DFT results

Crystal	Symmetry	Case	Functional	Remark	Result
MgZn₂S₂Te	Imm2	Cu_Mg, 1 in every 5 substituted	DFT-PBEsol	-	ΔE_sub 1.89 eV
(010)-oriented potassium hexafluoroarsenate surface	C2/m	11.5 Å thick film	DFT (LDA)	-	E_vac − E_VBM 9.72 eV
Zr₃Nb₂CN₄	Cm	neutral Va_N (site 1 of 4), 30-atom simulation cell	HISS	-	density of states N(E) averaged over approximately EF ± 0.4 eV 0.288 states/eV per atom
nickel zinc oxide (Ni₄ZnO₅)	Immm	-	HSEsol	not the ground state	magnetization M 0.80 μ_B/atom
Ba₂OsHO₆	Cm	neutral Va_O (site 5 of 5), pure-element reservoirs, 30-atom supercell	MACE-MPA-0 (machine-learned potential)	not the ground state	energy of formation 2.05 eV
Ir₄Sb₄Te₃S	R3	-	TASK	-	mh* (harmonic average over directions) 0.292 mₑ
(100)-oriented La₅PSb₄ surface	I4/mmm	9.0 Å thick film	DFT (LDA)	-	density of states N(E) averaged over approximately EF ± 0.2 eV 0.276 states/eV per atom
Sr3InO	P63/mmc	(10-10) surface, 12.6 Å film	DFT-PBEsol	-	WF 3.24 eV